{"compound": "platinum digermanide (PtGe2)", "system": "film, in (100) orientation,, about 12 Å thick, with Pb for the outermost Ge", "method": "DFT-PBE", "average nearest-neighbor distance ⟨dNN⟩ [Å]": 2.555, "height difference Δz between the highest and lowest atoms [Å]": 11.78, "nearest-neighbour separation between a substitutional atom and the host film [Å]": 2.862}
{"compound": "InGa2Al2Sb5", "space_group": "Imm2", "system": "(100) surface, 4.5 Å film", "method": "DFT-PBE", "average nearest-neighbor distance ⟨dNN⟩ [Å]": 2.661, "film thickness (nucleus to nucleus) [Å]": 3.006, "shortest interatomic distance [Å]": 2.637}
{"compound": "FeCoNi", "space_group": "I4mm", "system": "(100) surface, 3.7 Å film", "method": "DFT-PBEsol", "average nearest-neighbor distance ⟨dNN⟩ [Å]": 2.321, "film thickness (nucleus to nucleus) [Å]": 2.355, "shortest interatomic distance [Å]": 2.198}
{"compound": "gallium monoselenide (GaSe)", "space_group": "#194", "system": "(11-20) surface, 7.7 Å film", "method": "DFT-PBE", "average nearest-neighbor distance ⟨dNN⟩ [Å]": 2.595, "film thickness (nucleus to nucleus) [Å]": 7.056, "shortest interatomic distance [Å]": 2.464}
{"compound": "MgSnSTe(11-20) surface", "space_group": "#160", "system": "6.1 Å film", "method": "DFT (LDA)", "average nearest-neighbor distance ⟨dNN⟩ [Å]": 2.609, "film thickness (nucleus to nucleus) [Å]": 5.041, "shortest interatomic distance [Å]": 2.465}
{"compound": "bismuth sulphide (Bi2S3)", "space_group": "#166", "system": "ultrathin sheet, 2 layers", "method": "r2SCAN+D3(BJ)", "average nearest-neighbor distance ⟨dNN⟩ [Å]": 2.773, "height difference Δz between the highest and lowest atoms [Å]": 15.98, "avg. interlayer spacing [Å]": 9.374}
{"compound": "rhombohedral germanium(II) selenide", "system": "ultrathin sheet, 1 layer", "method": "rev-vdW-DF2", "average nearest-neighbor distance ⟨dNN⟩ [Å]": 2.557, "height difference Δz between the highest and lowest atoms [Å]": 1.454, "unit-cell parameter a [Å]": 3.642}
{"compound": "tetrapalladium sulfide (Pd4S)", "space_group": "#114", "system": "(100) surface, 5.1 Å film", "method": "DFT (LDA)", "average nearest-neighbor distance ⟨dNN⟩ [Å]": 2.259, "film thickness (nucleus to nucleus) [Å]": 4.234, "shortest interatomic distance [Å]": 2.247}
{"compound": "MgPbO2(100) surface", "space_group": "#129", "system": "8.0 Å film", "method": "DFT-PBEsol", "average nearest-neighbor distance ⟨dNN⟩ [Å]": 2.108, "film thickness (nucleus to nucleus) [Å]": 5.958, "shortest interatomic distance [Å]": 1.983}
{"compound": "Hf4AgCu(100) surface", "space_group": "#12", "system": "5.7 Å film", "method": "DFT-PBEsol", "average nearest-neighbor distance ⟨dNN⟩ [Å]": 2.775, "film thickness (nucleus to nucleus) [Å]": 3.361, "shortest interatomic distance [Å]": 2.759}
{"compound": "PdNiSi2(100) surface", "space_group": "#31", "system": "8.5 Å film", "method": "DFT-PBEsol", "average nearest-neighbor distance ⟨dNN⟩ [Å]": 2.295, "film thickness (nucleus to nucleus) [Å]": 6.694, "shortest interatomic distance [Å]": 2.211}
{"compound": "copper germanium selenide (Cu2GeSe3)", "space_group": "#9", "system": "(010) surface, 11.8 Å film", "method": "DFT-PBEsol", "average nearest-neighbor distance ⟨dNN⟩ [Å]": 2.364, "film thickness (nucleus to nucleus) [Å]": 10.28, "shortest interatomic distance [Å]": 2.325}
{"compound": "GeSi2N4", "space_group": "P21/m", "system": "(010) surface, 4.4 Å film", "method": "DFT (LDA)", "average nearest-neighbor distance ⟨dNN⟩ [Å]": 1.695, "film thickness (nucleus to nucleus) [Å]": 3.631, "shortest interatomic distance [Å]": 1.610}
{"compound": "calcium dichloride (CaCl2)", "system": "film, in (111) orientation,, about 8 Å thick, with Br for the outermost Cl", "method": "DFT-PBEsol", "average nearest-neighbor distance ⟨dNN⟩ [Å]": 2.896, "height difference Δz between the highest and lowest atoms [Å]": 6.412, "nearest-neighbour separation between a substitutional atom and the host film [Å]": 3.009}
{"compound": "diindium trioxide (In2O3)", "space_group": "#60", "system": "(100) surface, 15.9 Å film", "method": "DFT-PBEsol", "average nearest-neighbor distance ⟨dNN⟩ [Å]": 2.113, "film thickness (nucleus to nucleus) [Å]": 14.26, "shortest interatomic distance [Å]": 2.058}
{"compound": "B1 calcium monoselenide(001) surface", "system": "8.9 Å film", "method": "DFT-PBE", "average nearest-neighbor distance ⟨dNN⟩ [Å]": 2.936, "film thickness (nucleus to nucleus) [Å]": 6.044, "shortest interatomic distance [Å]": 2.892}
{"compound": "InGaS3(100) surface", "space_group": "#12", "system": "8.0 Å film", "method": "DFT-r2SCAN", "average nearest-neighbor distance ⟨dNN⟩ [Å]": 2.356, "film thickness (nucleus to nucleus) [Å]": 8.213, "shortest interatomic distance [Å]": 2.237}
{"compound": "VPtNi", "space_group": "Imm2", "system": "(010) surface, 3.7 Å film", "method": "DFT-PBE", "average nearest-neighbor distance ⟨dNN⟩ [Å]": 2.423, "film thickness (nucleus to nucleus) [Å]": 1.847, "shortest interatomic distance [Å]": 2.370}
{"compound": "Mo3Al(010) surface", "space_group": "#71", "system": "8.8 Å film", "method": "DFT-PBE", "average nearest-neighbor distance ⟨dNN⟩ [Å]": 2.645, "film thickness (nucleus to nucleus) [Å]": 6.683, "shortest interatomic distance [Å]": 2.604}
{"compound": "TiHfCN(110) surface", "space_group": "#123", "system": "4.5 Å film", "method": "DFT-PBEsol", "average nearest-neighbor distance ⟨dNN⟩ [Å]": 2.120, "film thickness (nucleus to nucleus) [Å]": 2.230, "shortest interatomic distance [Å]": 2.052}
{"compound": "rutile WO2", "space_group": "P42/mnm", "system": "(110) surface, 7.0 Å film", "method": "DFT-PBEsol", "average nearest-neighbor distance ⟨dNN⟩ [Å]": 1.938, "film thickness (nucleus to nucleus) [Å]": 6.941, "shortest interatomic distance [Å]": 1.850}
{"compound": "Pb3STe2(10-10) surface", "space_group": "#164", "system": "15.6 Å film", "method": "DFT-PBE", "average nearest-neighbor distance ⟨dNN⟩ [Å]": 3.001, "film thickness (nucleus to nucleus) [Å]": 14.61, "shortest interatomic distance [Å]": 2.784}
{"compound": "AgSe", "space_group": "F-43m", "system": "(110) surface, 12.4 Å film", "method": "DFT-PBEsol", "average nearest-neighbor distance ⟨dNN⟩ [Å]": 2.510, "film thickness (nucleus to nucleus) [Å]": 10.70, "shortest interatomic distance [Å]": 2.504}
{"compound": "Hg2ZnSeTe2(100) surface", "space_group": "#44", "system": "4.4 Å film", "method": "DFT-PBEsol", "average nearest-neighbor distance ⟨dNN⟩ [Å]": 2.572, "film thickness (nucleus to nucleus) [Å]": 3.162, "shortest interatomic distance [Å]": 2.363}